Computed values

monoclinic Ca3ScNBiSb (C2/c, #15) | optB88-vdW | DOS within ~0.4 eV of E_F 0.086 states/eV per atom